Computed values

CaNb₂Pt₂ (I4/mmm)
functional: PET-OMat-S (machine-learned potential)
C44: 24.05 GPa
isotropic Poisson ratio (VRH): 0.456
longitudinal sound speed in the polycrystalline material: 3.378 km s⁻¹
polycrystalline transverse sound velocity: 0.958 km s⁻¹
Debye characteristic temperature from elastic data: 118.3 K

KHI₂ (I4/mcm)
functional: PET-OMat-S (machine-learned potential)
C44: 3.35 GPa
isotropic Poisson ratio (VRH): 0.280
longitudinal sound speed in the polycrystalline material: 2.150 km s⁻¹
polycrystalline transverse sound velocity: 1.188 km s⁻¹
Debye characteristic temperature from elastic data: 118.2 K

BaCdAgGe2 (I-4m2)
functional: PET-OMAD-S (machine-learned potential)
C44: 42.39 GPa
isotropic Poisson ratio (VRH): 0.265
longitudinal sound speed in the polycrystalline material: 3.717 km s⁻¹
polycrystalline transverse sound velocity: 2.101 km s⁻¹
Debye characteristic temperature from elastic data: 244.5 K

InGe₂NbO₈ (I4̄m2)
functional: PET-OMat-S (machine-learned potential)
C44: 62.70 GPa
isotropic Poisson ratio (VRH): 0.333
longitudinal sound speed in the polycrystalline material: 7.079 km s⁻¹
polycrystalline transverse sound velocity: 3.541 km s⁻¹
Debye characteristic temperature from elastic data: 518.1 K

BaRhZn2 (R3m)
functional: PET-MAD-S 1.6 (machine-learned potential)
C44: 11.01 GPa
isotropic Poisson ratio (VRH): 0.328
longitudinal sound speed in the polycrystalline material: 3.530 km s⁻¹
polycrystalline transverse sound velocity: 1.786 km s⁻¹
Debye characteristic temperature from elastic data: 208.2 K

NaLi2LaP2 (P-3m1)
functional: PET-OMat-S (machine-learned potential)
C44: 44.85 GPa
isotropic Poisson ratio (VRH): 0.175
longitudinal sound speed in the polycrystalline material: 5.520 km s⁻¹
polycrystalline transverse sound velocity: 3.464 km s⁻¹
Debye characteristic temperature from elastic data: 423.9 K

Zn₂GeSiSb₄ (I4̄)
functional: PET-OMAD-S+D3(BJ) (machine-learned potential)
C44: 37.27 GPa
isotropic Poisson ratio (VRH): 0.293
longitudinal sound speed in the polycrystalline material: 4.096 km s⁻¹
polycrystalline transverse sound velocity: 2.216 km s⁻¹
Debye characteristic temperature from elastic data: 246.7 K

TaPd₆Al (P4/mmm)
functional: MACE-MPA-0 (machine-learned potential)
C44: 108.2 GPa
isotropic Poisson ratio (VRH): 0.304
longitudinal sound speed in the polycrystalline material: 5.204 km s⁻¹
polycrystalline transverse sound velocity: 2.759 km s⁻¹
Debye characteristic temperature from elastic data: 370.0 K

HfZrRu₂As₂ (P4̄m2)
functional: PET-OMAD-S (machine-learned potential)
C44: 30.25 GPa
isotropic Poisson ratio (VRH): 0.418
longitudinal sound speed in the polycrystalline material: 4.554 km s⁻¹
polycrystalline transverse sound velocity: 1.713 km s⁻¹
Debye characteristic temperature from elastic data: 219.6 K

Ba₃LaO₄ (I4/mmm)
functional: MACE-MPA-0 (machine-learned potential)
C44: 38.56 GPa
isotropic Poisson ratio (VRH): 0.276
longitudinal sound speed in the polycrystalline material: 4.139 km s⁻¹
polycrystalline transverse sound velocity: 2.303 km s⁻¹
Debye characteristic temperature from elastic data: 276.1 K

Ga3NPSb (P3m1)
functional: PBEsol
C44: 30.65 GPa
polarization-averaged intraband plasma energy: 2.691 eV
Drude plasma frequency for light polarized in the basal plane: 3.149 eV
c-axis Drude plasma frequency: 1.375 eV
orientation-averaged ρλ product: 48.81 10⁻¹⁶ Ω m²
product of resistivity and electron mean free path in the ab plane: 37.59 10⁻¹⁶ Ω m²

Ta₂NiAl₃ (P6₃/mmc)
functional: SevenNet-l3i5 (machine-learned potential)
C44: 69.10 GPa
isotropic Poisson ratio (VRH): 0.288
longitudinal sound speed in the polycrystalline material: 5.238 km s⁻¹
polycrystalline transverse sound velocity: 2.860 km s⁻¹
Debye characteristic temperature from elastic data: 387.0 K

Ag₂CdPbO₄ (I4̄2m)
functional: SevenNet-0 (machine-learned potential)
remark: doubtful: the cell is unstable against strain in DFT
C44: 12.99 GPa
isotropic Poisson ratio (VRH): 0.431

Be2CuAlTe4 (I-42m)
functional: PET-OMat-S (machine-learned potential)
C44: 39.42 GPa
isotropic Poisson ratio (VRH): 0.262
longitudinal sound speed in the polycrystalline material: 4.311 km s⁻¹
polycrystalline transverse sound velocity: 2.450 km s⁻¹
Debye characteristic temperature from elastic data: 276.2 K

W₂CuPt (P4/mmm)
functional: PET-MAD-S 1.6 (machine-learned potential)
C44: 120.0 GPa
isotropic Poisson ratio (VRH): 0.374

HfSiC2 (P3m1)
functional: PET-OMAD-S+D3(BJ) (machine-learned potential)
C44: 40.71 GPa
isotropic Poisson ratio (VRH): 0.352
longitudinal sound speed in the polycrystalline material: 5.829 km s⁻¹
polycrystalline transverse sound velocity: 2.785 km s⁻¹
Debye characteristic temperature from elastic data: 398.9 K

Mo₂IrNi (I4/mmm)
functional: PET-OMat-S (machine-learned potential)
C44: 156.7 GPa
isotropic Poisson ratio (VRH): 0.315
longitudinal sound speed in the polycrystalline material: 5.643 km s⁻¹
polycrystalline transverse sound velocity: 2.934 km s⁻¹
Debye characteristic temperature from elastic data: 404.8 K

Zr₂CuAl₂ (P4/mbm)
functional: PET-OMat-S (machine-learned potential)
remark: doubtful: the cell is unstable against strain in DFT
C44: 103.0 GPa
isotropic Poisson ratio (VRH): 0.281

KBrF₂ (P6₃/mmc)
functional: PBEsol
C44: -1.41 GPa

CdHgSeTe (R3m)
functional: PBEsol
C44: 12.16 GPa
isotropic Poisson ratio (VRH): 0.360
longitudinal sound speed in the polycrystalline material: 3.075 km s⁻¹
polycrystalline transverse sound velocity: 1.438 km s⁻¹
Debye characteristic temperature from elastic data: 152.7 K

Cu2GeCl6 (R-3)
functional: rVV10
C44: 4.99 GPa
isotropic Poisson ratio (VRH): 0.296

In₅B₂AsSb₆ (R3m)
functional: PET-OMAD-S (machine-learned potential)
C44: 16.95 GPa
isotropic Poisson ratio (VRH): 0.327
empirical Vickers hardness estimate: 2.993 GPa
longitudinal sound speed in the polycrystalline material: 3.636 km s⁻¹
polycrystalline transverse sound velocity: 1.843 km s⁻¹
Debye characteristic temperature from elastic data: 201.4 K

Hg2Zn3Se4Te (R3m)
functional: MACE-MPA-0 (machine-learned potential)
C44: 14.50 GPa
isotropic Poisson ratio (VRH): 0.334
longitudinal sound speed in the polycrystalline material: 3.323 km s⁻¹
polycrystalline transverse sound velocity: 1.660 km s⁻¹
Debye characteristic temperature from elastic data: 183.2 K

NaAlSnSe₄ (I4̄)
functional: PBEsol
C44: 11.98 GPa
isotropic Poisson ratio (VRH): 0.301
longitudinal sound speed in the polycrystalline material: 2.714 km s⁻¹
polycrystalline transverse sound velocity: 1.447 km s⁻¹
Debye characteristic temperature from elastic data: 157.2 K

Rb2RuBr6 (Fm-3m)
functional: PBEsol
C44: 8.79 GPa
largest single-site spin moment (m_max): 1.332 μ_B
isotropic Poisson ratio (VRH): 0.300
longitudinal sound speed in the polycrystalline material: 2.246 km s⁻¹
polycrystalline transverse sound velocity: 1.202 km s⁻¹
Debye characteristic temperature from elastic data: 128.1 K

Hf3TiCN3 (P4/mmm)
functional: MACE-MPA-0 (machine-learned potential)
C44: 135.7 GPa
isotropic Poisson ratio (VRH): 0.264
longitudinal sound speed in the polycrystalline material: 6.457 km s⁻¹
polycrystalline transverse sound velocity: 3.659 km s⁻¹
Debye characteristic temperature from elastic data: 538.6 K

In₄GaAs₂Sb₃ (R3m)
functional: PBEsol
C44: 21.08 GPa
isotropic Poisson ratio (VRH): 0.295
empirical Vickers hardness estimate: 3.462 GPa
longitudinal sound speed in the polycrystalline material: 3.747 km s⁻¹
polycrystalline transverse sound velocity: 2.019 km s⁻¹
Debye characteristic temperature from elastic data: 214.0 K

Lu₂Al₂GaN₅ (R3̄m)
functional: SevenNet-l3i5 (machine-learned potential)
C44: 82.85 GPa
isotropic Poisson ratio (VRH): 0.346
longitudinal sound speed in the polycrystalline material: 6.010 km s⁻¹
polycrystalline transverse sound velocity: 2.914 km s⁻¹
Debye characteristic temperature from elastic data: 443.2 K

In4Al2As3Sb3 (P3m1)
functional: PBEsol
C44: 22.49 GPa
isotropic Poisson ratio (VRH): 0.292
empirical Vickers hardness estimate: 3.807 GPa
longitudinal sound speed in the polycrystalline material: 4.073 km s⁻¹
polycrystalline transverse sound velocity: 2.209 km s⁻¹
Debye characteristic temperature from elastic data: 237.3 K

BaCuZnAl (R3m)
functional: SevenNet-0 (machine-learned potential)
C44: 12.16 GPa
isotropic Poisson ratio (VRH): 0.328
longitudinal sound speed in the polycrystalline material: 3.565 km s⁻¹
polycrystalline transverse sound velocity: 1.802 km s⁻¹
Debye characteristic temperature from elastic data: 207.4 K

Cd₂Zn₅STe₆ (R3m)
functional: PET-OMat-S (machine-learned potential)
C44: 15.87 GPa
isotropic Poisson ratio (VRH): 0.310
longitudinal sound speed in the polycrystalline material: 3.447 km s⁻¹
polycrystalline transverse sound velocity: 1.809 km s⁻¹
Debye characteristic temperature from elastic data: 193.8 K

InGa₂BAs₄ (R3m)
functional: HSE06
C44: 40.99 GPa
isotropic Poisson ratio (VRH): 0.255
empirical Vickers hardness estimate: 6.599 GPa
longitudinal sound speed in the polycrystalline material: 4.983 km s⁻¹
polycrystalline transverse sound velocity: 2.857 km s⁻¹
Debye characteristic temperature from elastic data: 337.8 K